DFT results

According to PBEsol, Zr at the (11-23)[1-100] symmetric tilt grain boundary in hcp Ru (one solute atom per 0.83 nm²) (remark: only its sign in r2SCAN was checked against measurements) has a Δ(2γ_int) per solute atom in the Rice-Wang model, solute in the as-cleaved position (negative = embrittling) of -0.33 eV.

According to r2SCAN+rVV10, manganese substituting for aluminum at the coincidence interface of Al$_{3}$Sc(111) with two graphene layers (one solute atom per 0.87 nm², matched at 3:16 surface cells, rotated by 30°, graphene strained by 1.8% and 1.8%) (remark: the same calculation in r2SCAN missed its lab check; an idealized interface, with no sites tried inside the graphene) has a change in Griffith work of interfacial separation per solute atom (Rice-Wang, negative if embrittling), solute on the Al$_{3}$Sc fracture surface of 0.03 eV and a change in work of separation per unit area, solute on the Al$_{3}$Sc fracture surface of 0.01 J/m^2.

At the r²SCAN level, Mo at the Σ9 symmetric tilt grain boundary with [1$\bar{1}$0] tilt axis and (114) habit plane in fcc Ir (one solute atom per 1.25 nm²) (remark: only its sign was checked against measurements; the parted cell's thin grains changed as it relaxed) shows a Rice-Wang ΔW$_{sep}$ per solute, most favorable free-surface site on either side of the fracture (< 0 embrittling) of -0.03 eV and an areal change in separation energy caused by the solute, for the most favorable site on either fracture surface of 0.00 J/m^2.

At the RPBE level, Ag substituting for Ir at the Σ3 (111)[1-10] symmetric tilt grain boundary in CsCl-type IrAl (one solute atom per 0.62 nm²) (remark: not checked against measurements; the fracture surfaces are metastable) shows a Rice-Wang ΔW$_{sep}$ per solute, most favorable free-surface site on either side of the fracture (< 0 embrittling) of -1.97 eV.

According to RPBE, Cl substituting for Si at the coincidence interface of tetragonal MoSi2(110) with TiN(001) (one solute atom per 1.06 nm², matched at 6:12 surface cells, rotated by 1.7°, TiN strained by 2.7% and -3.8%) (remark: the same calculation in r2SCAN missed its lab check; an idealized interface, with no sites tried inside the TiN) has a change in Griffith work of interfacial separation per solute atom (Rice-Wang, negative if embrittling), solute on the TiN fracture surface of -2.63 eV.

At the PBEsol level, Ru replacing Ti at the (113) twin boundary in C54-phase TiSi$_{2}$ (one solute atom per 0.72 nm², with a the shortest axis and c the longest) (remark: not checked against measurements; the fracture surfaces are metastable) shows a Rice-Wang ΔW$_{sep}$ per solute, most favorable free-surface site on either side of the fracture (< 0 embrittling) of 0.19 eV.

At the PBEsol level, W occupying Al sites at the (211) twin boundary of θ-CuAl$_{2}$ (one solute atom per 0.74 nm²) (remark: not checked against measurements) shows a Rice-Wang ΔW$_{sep}$ per solute, most favorable free-surface site on either side of the fracture (< 0 embrittling) of 0.63 eV.

At the RPBE level, Ru in place of Si at the MoSi$_{2}$(110) (tetragonal) / TaN(0001) (WC-type, Ta-terminated) coincidence interface (one solute atom per 0.71 nm², matched at 4:9 surface cells, rotated by 0.1°, TaN strained by 2.8% and 2.5%) (remark: the same calculation in r2SCAN missed its lab check; an idealized interface, with no sites tried inside the TaN; the conductor would break within itself first) shows a change in Griffith work of interfacial separation per solute atom (Rice-Wang, negative if embrittling), solute on the MoSi$_{2}$ fracture surface of -0.12 eV.

At the r²SCAN level, N at the Σ11 (113)[1-10] symmetric tilt grain boundary in fcc Au (one solute atom per 0.71 nm²) (remark: only its sign was checked against measurements) shows a Δ(2γ_int) per solute atom in the Rice-Wang model, solute in the as-cleaved position (negative = embrittling) of -0.48 eV and an areal change in separation energy caused by the solute, with no solute rearrangement to other sites on the fracture surface of -0.11 J/m^2.

At the PBEsol level, aluminum at the coincidence-lattice interface between the (0001) face of Ru and the (001) face of TiN (one solute atom per 1.01 nm², matched at 16:11 surface cells, rotated by 4.3°, TiN strained by 3.1% and -0.2%) (remark: the same calculation in r2SCAN missed its lab check; an idealized interface, with no sites tried inside the TiN) shows a change in Griffith work of interfacial separation per solute atom (Rice-Wang, negative if embrittling), solute on the TiN fracture surface of 2.24 eV.

According to r²SCAN, S at the coincidence interface of Ru(0001) with Ta-terminated WC-type TaN(0001) (one solute atom per 1.01 nm², matched at 16:13 surface cells, rotated by 13.9°, TaN strained by 2.2% and 2.2%) (remark: this method missed its lab check; an idealized interface, with no sites tried inside the TaN; the host has moments that may be an artifact; the conductor would break within itself first) has a Rice-Wang strengthening energy per solute atom (positive = strengthening, negative = embrittling), solute remaining on the Ru surface of -2.98 eV and an areal change in interface separation energy caused by the solute, solute left on the Ru surface of -0.47 J/m^2.

According to RPBE, TaN (WC prototype), (11$\bar{2}$1) twin boundary, Cu interstitial (one solute atom per 0.66 nm²) (remark: not checked against measurements) has a Rice-Wang ΔW$_{sep}$ per solute, most favorable free-surface site on either side of the fracture (< 0 embrittling) of -3.78 eV.

At the PBEsol level, platinum at the coincidence-lattice interface of molybdenum (110) with the (0001) face of β-phase Si$_{3}$N$_{4}$ (one solute atom per 1.05 nm², matched at 15:2 surface cells, rotated by 19.5°, Si3N4 strained by 3.6% and 1.5%) (remark: the same calculation in r2SCAN missed its lab check; an idealized interface, with no sites tried inside the Si3N4; the fracture surfaces are metastable; the parted face has a broken bond, near which the guest sits; includes a transfer of charge that parted faces wouldn't have) shows a change in Griffith work of interfacial separation per solute atom (Rice-Wang, negative if embrittling), solute on the Si$_{3}$N$_{4}$ fracture surface of 0.98 eV.

At the RPBE level, Se at the Cu(111)/bcc Ta(110) coincidence interface (one solute atom per 0.78 nm², matched at 14:10 surface cells, rotated by 10.2°, Ta strained by 3.1% and -2.7%) (remark: the same calculation in r2SCAN missed its lab check; an idealized interface, with no sites tried inside the Ta; the conductor would break within itself first) shows a Rice-Wang strengthening energy per solute atom (positive = strengthening, negative = embrittling), solute remaining on the Cu surface of -1.13 eV.

According to RPBE, P at the Cu(111)/Al-terminated wurtzite AlN(0001) coincidence interface (one solute atom per 0.72 nm², matched at 13:9 surface cells, rotated by 13.9°, AlN strained by -2.2% and -2.2%) (remark: the same calculation in r2SCAN missed its lab check; an idealized interface, with no sites tried inside the AlN; the conductor would break within itself first) has a Rice-Wang strengthening energy per solute atom (positive = strengthening, negative = embrittling), solute remaining on the Cu surface of -0.05 eV.

At the RPBE level, sodium at the coincidence-lattice interface of copper (111) with the (0001) face of β-phase Si$_{3}$N$_{4}$ (one solute atom per 0.50 nm², matched at 9:1 surface cells, rotated by 0°, Si3N4 strained by -0.3% and -0.3%) (remark: the same calculation in r2SCAN missed its lab check; an idealized interface, with no sites tried inside the Si3N4; the conductor would break within itself first; the fracture surfaces are metastable) shows a Rice-Wang strengthening energy per solute atom (positive = strengthening, negative = embrittling), solute remaining on the Cu surface of -1.13 eV.

At the PBEsol level, Al substituting for Ti at the coincidence interface of C54 TiSi$_{2}$(001) with Si-terminated 3C-SiC(111) (one solute atom per 0.59 nm², matched at 3:7 surface cells, rotated by 10.7°, SiC strained by 1.6% and 1%, with a the shortest axis and c the longest) (remark: the same calculation in r2SCAN missed its lab check; an idealized interface, with no sites tried inside the SiC; includes a transfer of charge that parted faces wouldn't have) shows a change in Griffith work of interfacial separation per solute atom (Rice-Wang, negative if embrittling), solute on the SiC fracture surface of -1.35 eV.

At the PBEsol level, V at the coincidence interface of Mo(110) with bcc Ta(110) (one solute atom per 0.63 nm², matched at 9:8 surface cells, rotated by 19.5°, Ta strained by 1.1% and 1.1%) (remark: the same calculation in r2SCAN missed its lab check; an idealized interface, with no sites tried inside the Ta; an atom of the conductor has entered the other material) shows a Rice-Wang strengthening energy per solute atom (positive = strengthening, negative = embrittling), solute remaining on the Ta surface of 1.57 eV.

According to PBEsol, Ru on W sites at the (211) twin boundary in C11b WSi$_{2}$ (one solute atom per 0.85 nm²) (remark: not checked against measurements) has a Rice-Wang ΔW$_{sep}$ per solute, most favorable free-surface site on either side of the fracture (< 0 embrittling) of -1.14 eV.

At the RPBE level, Ag at the coincidence-site interface formed by Mo(110) and 3C-SiC(111) with Si termination (one solute atom per 0.84 nm², matched at 6:5 surface cells, rotated by 19.5°, SiC strained by 2.3% and 0.2%) (remark: the same calculation in r2SCAN missed its lab check; an idealized interface, with no sites tried inside the SiC; includes a transfer of charge that parted faces wouldn't have) shows a change in Griffith work of interfacial separation per solute atom (Rice-Wang, negative if embrittling), solute on the SiC fracture surface of -1.38 eV.

According to RPBE, phosphorus at the coincidence-lattice interface of iridium (111) with the (0001) face of β-phase Si$_{3}$N$_{4}$ (one solute atom per 1.60 nm², matched at 25:3 surface cells, rotated by 30°, Si3N4 strained by 3.2% and 3.2%) (remark: the same calculation in r2SCAN missed its lab check; an idealized interface, with no sites tried inside the Si3N4; the fracture surfaces are metastable; includes a transfer of charge that parted faces wouldn't have) has a change in Griffith work of interfacial separation per solute atom (Rice-Wang, negative if embrittling), solute on the Si$_{3}$N$_{4}$ fracture surface of 0.68 eV.

According to RPBE, Cu substituting for Ir at the coincidence interface of IrAl(110) with Ta-terminated WC-type TaN(0001) (one solute atom per 1.14 nm², matched at 9:16 surface cells, rotated by 5.9°, TaN strained by -0.4% and -4.2%) (remark: the same calculation in r2SCAN missed its lab check; an idealized interface, with no sites tried inside the TaN; the conductor would break within itself first) has a change in Griffith work of interfacial separation per solute atom (Rice-Wang, negative if embrittling), solute on the IrAl fracture surface of -0.54 eV.

At the r²SCAN level, W at the fcc Rh Σ7 (321)[$\bar{1}$11] symmetric tilt GB (one solute atom per 0.81 nm²) (remark: only its sign was checked against measurements; the host has moments that may be an artifact) shows a Rice-Wang ΔW$_{sep}$ per solute, most favorable free-surface site on either side of the fracture (< 0 embrittling) of -0.27 eV and an areal change in separation energy caused by the solute, for the most favorable site on either fracture surface of -0.05 J/m^2.

At the r²SCAN level, Ti substituting for Al at the coincidence interface of RuAl(110) with Ti-terminated TiN(111) (one solute atom per 1.64 nm², matched at 13:21 surface cells, rotated by 11.3°, TiN strained by 1.7% and -1.2%) (remark: this method missed its lab check; an idealized interface, with no sites tried inside the TiN; the conductor would break within itself first) shows a change in Griffith work of interfacial separation per solute atom (Rice-Wang, negative if embrittling), solute on the RuAl fracture surface of -0.11 eV and a change in work of separation per unit area, solute on the RuAl fracture surface of -0.01 J/m^2.